Simulation summary

Compound  Symmetry  Case  Method  Remark  Result
monoclinic Ti2TaNbCo4Al4  Cm, No. 8  -3% equibiaxial strain in (001)  optB88-vdW  -  density of states within about 0.4 eV of the Fermi level 0.615 states/eV per atom
orthorhombic IrPtCuAl3  Cmmm, No. 65  -  SG4  -  density of states within about 0.4 eV of the Fermi level 0.304 states/eV per atom
orthorhombic NbSn2  Fddd, No. 70  -  DFT (LDA)  -  density of states within about 0.4 eV of the Fermi level 0.537 states/eV per atom
Nb10FeCo  I4/mmm  -  DFT-PBEsol  -  density of states within about 0.4 eV of the Fermi level 1.052 states/eV per atom; spin polarisation near the Fermi level 1.77 %; largest spin moment on one atom 0.734 μB
rhombohedral B2Al5As4Bi3  R3m, No. 160  in the B2Al5As4Sb3 lattice  DFT-r2SCAN  -  density of states within about 0.4 eV of the Fermi level 0.112 states/eV per atom
Mn5FeC2  Pmn21  at 4 GPa  MS0  -  density of states within about 0.4 eV of the Fermi level 1.038 states/eV per atom
TaHf7N4  P3m1  -1.6% biaxial strain in the (0001) plane  DFT-PBEsol  -  density of states within about 0.4 eV of the Fermi level 0.590 states/eV per atom; energy relative to the unstrained cell 10.21 meV/atom; mean in-plane stress, positive in tension -7.018 GPa
orthorhombic Pt6GeSi2  Cmmm, No. 65  -  DFT-r2SCAN  -  density of states within about 0.4 eV of the Fermi level 0.256 states/eV per atom; energy relative to the Fmmm order -3.330 meV/atom
hexagonal Zr5Al4  P6_3/mcm, No. 193  -  HSEsol  -  density of states within about 0.4 eV of the Fermi level 0.613 states/eV per atom
cubic V12W2SiGe  Fm-3, No. 202  -  DFT-PBEsol  -  density of states within about 0.4 eV of the Fermi level 0.968 states/eV per atom
orthorhombic Fe3CoPt4Ni4  Pmm2, No. 25  shear strain of +1.8% between the [001] and [100] directions  DFT-PBEsol  -  density of states within about 0.4 eV of the Fermi level 0.912 states/eV per atom; spin polarisation near the Fermi level -50.96 %; largest spin moment on one atom 2.975 μB; energy relative to the unstrained cell 1.763 meV/atom; shear stress 2.514 GPa
Au4SnGeSb2  Imma  Imma order with 46% unlike pairs  DFT-r2SCAN  -  density of states within about 0.4 eV of the Fermi level 0.400 states/eV per atom; energy relative to the P2/m order 1.044 meV/atom
tetragonal Sn8GePb7  P-4, No. 81  -0.8% equibiaxial strain in (110)  DFT-r2SCAN  -  density of states within about 0.4 eV of the Fermi level 0.164 states/eV per atom; mean in-plane stress, positive in tension -0.515 GPa
monoclinic Al3P2As  C2/c, No. 15  -  HSE03  -  density of states within about 0.4 eV of the Fermi level 0.283 states/eV per atom
monoclinic Sn2N3O10  Cm, No. 8  -  DFT-PBEsol  -  density of states within about 0.4 eV of the Fermi level 0.228 states/eV per atom
monoclinic cobalt pernitride (CoN2)  P2_1/c, No. 14  in the IrN2 lattice  DFT-r2SCAN  -  density of states within about 0.4 eV of the Fermi level 0.302 states/eV per atom; spin polarisation near the Fermi level -51.69 %; largest spin moment on one atom 1.535 μB
trigonal NbPt4S4Se6  P3m1, No. 156  -  r²SCAN+D3(BJ)  -  density of states within about 0.4 eV of the Fermi level 0.212 states/eV per atom
monoclinic Li2GaMnSe4  P2/m, No. 10  FM  DFT-r2SCAN  -  density of states within about 0.4 eV of the Fermi level 0.207 states/eV per atom; spin polarisation near the Fermi level 81.71 %; largest spin moment on one atom 3.886 μB
monoclinic IrSb3Se3S5  Cm, No. 8  -  DFT (LDA)  -  density of states within about 0.4 eV of the Fermi level 0.407 states/eV per atom
monoclinic Mg4NiPtS8  C2/m, No. 12  uniaxially strained by +0.8% along [100]  DFT-r2SCAN  doubtful: the average over energy may be far from the value at the Fermi level itself, and can even change the other way  density of states within about 0.4 eV of the Fermi level 0.320 states/eV per atom
orthorhombic Ca8Mg5Zn  Cmmm, No. 65  external pressure of 1 GPa  SG4  -  density of states within about 0.4 eV of the Fermi level 0.801 states/eV per atom
tetragonal HgInGa4Se8  P-42m, No. 111  (001) plane strained biaxially by +1%, remaining dimensions unchanged  WC  -  density of states within about 0.4 eV of the Fermi level 0.250 states/eV per atom
cubic SrPtSn  P2_13, No. 198  -  r²SCAN+rVV10  -  density of states within about 0.4 eV of the Fermi level 0.350 states/eV per atom
rhombohedral Mg2In3MnS8  R-3m, No. 166  external pressure of 0.5 GPa  DFT-r2SCAN  -  density of states within about 0.4 eV of the Fermi level 0.144 states/eV per atom; spin polarisation near the Fermi level 99.69 %; largest spin moment on one atom 3.969 μB